r2SCAN+D3(BJ) gives InBi in P-6m2, No. 187 (-2% strain applied along the [0001] axis) an average electron speed at the Fermi level of 10.40 10⁵ m/s.
GGA-PBEsol gives Ti2FeGa in F-43m, No. 216 (lattice parameters set to Mn2FeGa values) an average electron speed at the Fermi level of 1.886 10⁵ m/s, a GH of 65.90 GPa, a polycrystalline Young's modulus (Hill) of 184.5 GPa, an elastic tensor component C11 of 342.5 GPa, an elastic tensor component C12 of 289.2 GPa and an elastic tensor component C44 of 118.8 GPa.
SCAN gives WC in P63/mmc (remark: doubtful) an average electron speed at the Fermi level of 3.734 10⁵ m/s.
WC predicts that Hf2Sn in I4/mmm, No. 139 (under biaxial strain of +3% in the (001) plane, other dimensions fixed) has an average electron speed at the Fermi level of 3.352 10⁵ m/s.